We ran HISS on a Si dangling bond (backed by three N) with P in place of the Si near the interface of SiO2 on Si3N4 (model 2) (within non-crystalline Si$_3$N$_4$, 2.3 Å from interface no. 1) (remark: one site in one model; a metastable level in HSE06; the defect moves or rebonds away from this site; its depth differs with its charge; the same calculation in HSE06 missed its lab check) and found that its -1/-2 CTL referenced to the VBM of amorphous Si$_3$N$_4$ is 3.48 eV.